Calculated properties

Pd5In3 on SiGe(001) | r2SCAN meta-GGA | interface energy E_int 0.61 J/m^2
PdTe(10-10)/AlInAs2(112) [zincblende (110)] interface | r2SCAN+rVV10 (remark: this method failed a lab check: work of separation) | interface separation energy 1.01 J/m^2
I4/mmm Ba2ZrS4(001) on P-42m AgIn5Se8(001) | r2SCAN+rVV10 with HSE06 band edges | valence band discontinuity ΔEv (positive if higher in the film) 0.19 eV | conduction band discontinuity ΔEc (positive if higher in the film) 0.37 eV
BeSe(110)/cubic ZnS(110) interface | r2SCAN+rVV10 | valence band discontinuity ΔEv (positive if higher in the film) 0.28 eV
VRh3/GaN(0001) interface | r2SCAN with HSE06 band edges (remark: this method failed its lab check) | electron injection barrier 1.51 eV | hole injection barrier 1.64 eV
amorphous SiO2/largely crystalline HfO2 with a layer of B-In oxide containing 75% B and 25% In | r2SCAN with HSE06's opening (remark: a learned potential made the glass) | computed energy gap of the slab 4.637 eV
SiGe (96.875% Ge)/SiGe (84.375% Ge) heterojunction (substrate: Si0.03125Ge0.96875(001)) | HSE06 + spin-orbit coupling | conduction band discontinuity ΔEc (positive if higher in the second layer) 0.030 eV | valence band discontinuity ΔEv (positive if higher in the first layer) 0.080 eV | computed Eg(first layer) 0.746 eV | computed Eg(second layer) 0.856 eV
H as an interstitial at the interface of C54-TiSi2(010) on Si(001), 1.35×10¹⁴ per cm² | HSE06 hybrid DFT (remark: the contact is strongly strained; an idealized interface; the same calculation in r2SCAN failed its lab check) | energy difference, interstitial in the Si interior minus principal interface site 1.80 eV | energy of the interstitial configuration at the interface, measured from the primary interface site 0.00 eV | energy of the impurity on an interstitial site within the C54-phase TiSi2 interior, measured from the main interface site 0.37 eV
CoSi(110)/GaP(110) interface | r2SCAN+rVV10 (remark: this method failed a lab check: work of separation) | interface separation energy 1.50 J/m^2
Fm-3m TaC(100) on R-3m GeSb2Te4(0001) | r2SCAN+rVV10 (remark: this method failed a lab check: work of separation) | interface separation energy 0.65 J/m^2
P63/mmc Ti2AlC(0001) on P4/mmm TiAl(110) | r2SCAN+rVV10 | interface separation energy 3.58 J/m^2 | minimum interfacial distance 2.65 Å | ΔΦ (film relative to the substrate) 0.62 eV
I41/amd Sn(110) on Fm-3m CrN(100) | r2SCAN+rVV10 | minimum interfacial distance 2.79 Å | interface dipole 0.51 eV
Pm-3m LuPd(100) on I-42d MgSiAs2(110) | r2SCAN+rVV10 (remark: this method failed a lab check: work of separation) | interface separation energy 2.40 J/m^2
interface between CoAl(110) and C(0001) (graphite structure) | r2SCAN+rVV10 (remark: this method failed its lab check) | work of interfacial separation per unit area 0.38 J/m^2 | work of adhesion (capped at twice the metal surface energy) 0.38 J/m^2 | wetting angle 149 deg
V(110) on Sr-ended SrHfO3(101) (orthorhombic perovskite structure) | r2SCAN+rVV10 with HSE06 band edges | electron injection barrier 1.38 eV
oxygen interstitial at the NiSi(100)/Si(111) interface, 0.65×10¹⁴ cm⁻² | r2SCAN meta-GGA (remark: another sort of site lies lower; the contact is strongly strained; an idealized interface; this method failed its lab check) | energy change on moving the impurity from bulk silicon to the interface -0.38 eV | dopant energy at the interface relative to that in bulk NiSi -2.65 eV